At the rev-vdW-DF2 level, an ordered monolayer of the carboxylic acid C9H18O2 (R-COOH → RCOO* + ½ H2, R = octyl) on pristine W(110) (packing density 4.04 molecules/nm², 2 per supercell) (remark: this kind of calculation missed its lab check; a carboxylate has bent over, and binds through its carbon too) shows a d_SAM (top uncoated-surface atom to top adsorbate atom, excl. H) of 9.8 Å.
At the rev-vdW-DF2 level, an ordered monolayer of the thiol C10H5F17S (R-SH → RS* + ½ H2, R = 1H,1H,2H,2H-perfluorodecyl) on pristine Cu(100) (packing density 2.25 molecules/nm², 1 per supercell) (remark: this kind of calculation missed its lab check; without the metal adatoms that real thiolates bind) shows a d_SAM (top uncoated-surface atom to top adsorbate atom, excl. H) of 10.5 Å.
At the rev-vdW-DF2 level, an ordered monolayer of the phosphonic acid C12H27O3P (R-PO(OH)2 → RPO3H* + ½ H2, R = dodecyl) on pristine Mo(110) (packing density 4.09 molecules/nm², 2 per supercell) (remark: this kind of calculation missed its lab check) shows a d_SAM (top uncoated-surface atom to top adsorbate atom, excl. H) of 14.4 Å.
At the rev-vdW-DF2 level, an ordered monolayer of the sulfonic acid C12H26O3S (R-SO3H → RSO3* + ½ H2, R = dodecyl) on pristine Co(0001) (packing density 3.81 molecules/nm², 1 per supercell) (remark: this kind of calculation missed its lab check) shows a d_SAM (top uncoated-surface atom to top adsorbate atom, excl. H) of 12.8 Å.